MACE-MPA-0 (machine-learned potential) gives yttrium iron ruthenium germanide (Y2Fe3RuGe4) (space group C222, no. 21) a volume per atom of 17 Å^3/atom.